Formula	Symmetry	System	Method	Remark	Result
F⁻-induced Si–N bond scission in Si(NHSiH3)2(NH2)-NH2 (a cluster representing silicon nitride) in water	-	3 further explicit waters, etchant at 1 mol/L, associative path	DLPNO-CCSD(T)/CBS//B3LYP-D4 plus ωB97M-V/SMD solvation	this method missed its lab check; in ωB97M-V/SMD it lies below a neighboring minimum, so is no barrier from that side	relative Gibbs energy of TS2 (hydrogen transfer, 25 °C, separated reactants as zero) 47.5 kJ/mol
gas-phase reaction ZnH(OSiMe3) → ZnH + OSiMe3	-	-	ωB97M(2)//PBE0-D3(BJ)	not checked against measurements	BDE at 298 K 458.1 kJ/mol
non-crystalline In-Zn oxide of metal composition In:Zn = 5:1	-	Zn atom (neighbours O at 1.87, 1.93, 1.99 and 2.00 Å; nearest metal Zn at 2.92 Å; 2.75 Å from the defect) at interstitial H (charge +1; as a hydroxyl; nearest metals Zn at 2.2 Å, In at 2.5 Å, In at 2.5 Å, Zn at 2.7 Å and In at 2.8 Å)	LAK ΔSCF on r2SCAN geometries	not checked against measurements; a learned potential made the glass; without the cell's charged background, about 0.2 eV higher per unit of positive charge	Zn 2p XPS binding energy shift vs. the mean over Zn atoms in the defect-free film -0.35 eV
cyclo[CH2CH2CH2CH2CH2CH2CHCH] adsorbed on Rh(111)	-	-	rev-vdW-DF2	this method missed its lab check	E_ads (negative if bound) -1.69 eV; E_f (vs. CH4(g), H2(g)) 5.17 eV
Si dangling bond (backed by two N and one O) with added F near the interface of Si4O5N2 on Si(001)	-	1.9 Å into the amorphous Si4O5N2 from interface 1	DFT-HSE06	one site in one model	net spin magnetic moment in charge state 0 0.00 μ_B; d(F–Si), shortest bond of the F atom, q = 0 1.58 Å; IAO atomic charge of F for the defect in charge state 0 -0.53 e
Al(C2H5)F* dissociation into AlF* and C2H5* on the Al/Ir-terminated IrAl(110) surface	-	-	r2SCAN+rVV10//rev-vdW-DF2	this method puts whole depositions too far uphill	surface reaction energy ΔE, each adsorbate in its own cell -0.07 eV
Al0.83Sc0.17N (wurtzite), Gd content 16.7% of cation sites	-	stress-free, one quasi-random Al32Sc8Gd8N48 cell	DFT (LDA)	the same calculation in r2SCAN+rVV10 missed its lab check	electromechanical coupling coefficient k_t² 16.8 %
hydroxyl-covered β-Ga2O3(010) surface bearing 5.8 terminal and 5.8 bridging OH groups nm⁻²	-	reaction O-H* + O-GaMe2* → (O)2GaMe* + CH4 (later ligand exchange; following O-H* + GaMe3 → O-GaMe2* + CH4; the grafted Ga is bonded to one O and one OH of the surface), 1.37 nm² cell	r2SCAN+rVV10	not checked against measurements	overall reaction energy, products separated -0.16 eV; best-site reaction energy, products separated -0.40 eV; reaction energy with products still adsorbed -0.46 eV; energy required to desorb the gaseous product 0.30 eV
zinc sulphide	F-43m	decohesion between adjacent (111) planes, cut between atomic planes 2.34 Å apart, with Zn outermost on one side and S on the other	DFT-r2SCAN	-	decohesion stress at 1.4 Å opening without atomic relaxation 11.9 GPa; decohesion stress at 1.9 Å opening without atomic relaxation 7.24 GPa; decohesion stress at 2.6 Å opening without atomic relaxation 3.41 GPa; decohesion stress at 3.6 Å opening without atomic relaxation 1.18 GPa
amorphous SiO2 on amorphous InGaZnO4 (model 2)	-	model's 35 Si atoms bonded to four O in the amorphous SiO2 in a stack	PBEsol on HSE06 geometries	atoms' shifts narrowly missed their lab check; one small model of the interface; the frozen core made Si's shifts 12% too large in test molecules	average initial-state silicon 2p core-level binding energy shift with respect to the mean line position within the amorphous SiO2 -0.06 eV; lowest value of the initial-state Si 2p core-level shift (CLS) with the mean line inside the a-SiO2 layer taken as zero -0.89 eV; highest initial-state Si 2p binding energy shift with respect to the average inside the a-SiO2 0.62 eV
the reaction SiH2Cl2* → SiHCl2* + H* on Ni/Si-terminated NiSi(111) precovered with 1.9 acac per nm²	-	1.54 nm² cell, acac: acetylacetonate	optB88-vdW//rev-vdW-DF2	the same calculation in rev-vdW-DF2 missed its lab check on clean surfaces' barriers	activation energy from the adsorbed reactant 0.02 eV; reverse activation energy relative to the separately adsorbed products 1.16 eV; E_TS relative to the gas-phase reactant -0.46 eV
reaction Ta(N(CH3)2)(NH)* → Ta(N(CH3)2)N* + H* on N-terminated ε-TaN(10-11)	-	-	optB88-vdW//rev-vdW-DF2	this method puts whole depositions too far uphill	surface reaction energy ΔE, each adsorbate in its own cell -0.77 eV
isolated neutral Sn–Ba atom pair	-	lowest electronic state found, relative to the separate atoms	scalar-relativistic CCSD(T)	not checked against measurements	energy relative to the separated atoms at R = 0.45 Å 5024.5 eV; energy relative to the separated atoms at R = 0.5 Å 3703.9 eV; energy relative to the separated atoms at R = 0.6 Å 2062.1 eV; energy relative to the separated atoms at R = 0.7 Å 1228.7 eV; energy relative to the separated atoms at R = 0.8 Å 780.6 eV; energy relative to the separated atoms at R = 0.9 Å 497.6 eV
amorphous In-Ga-Zn-O (In:Ga:Zn = 5:1:6)	-	In atom (bonded to 6 O; 3.15 Å from the defect) at interstitial H (charge +1; as a hydroxyl; nearest metals Zn at 2.3 Å, In at 2.4 Å, In at 2.5 Å, Zn at 2.6 Å and In at 3.0 Å)	HSE06 on r2SCAN geometries	such values missed their lab check, which had only other elements; a learned potential made the glass	quadrupole coupling constant C_Q of ¹¹⁵In -158 MHz
ZrO2 (polar orthorhombic Pca2₁) doped with Zn on 3.12% of the cation sublattice and charge-balanced by vacancies on 1.56% of O sites	-	(111) film at -2% biaxial strain, one quasi-random Zr31ZnO63 cell	r2SCAN+rVV10	-	mass density ρ 6.099 g cm⁻³; effective phonon frequency of the polar modes 311 cm⁻¹
amorphous In-Ga-Zn-O (In:Ga:Zn = 2:1:2)	-	O atom (bonded to 2 In and 1 Zn; 3.16 Å from the defect) at an O vacancy holding one H (charge +1; as H on metal; the missing O was bonded to 3 In and 1 Zn; nearest metals Zn at 1.8 Å, In at 2.2 Å, In at 2.4 Å, In at 2.6 Å and In at 3.2 Å)	LAK on r2SCAN geometries	such values missed their lab check; a learned potential made the glass	C_Q(¹⁷O) 4.39 MHz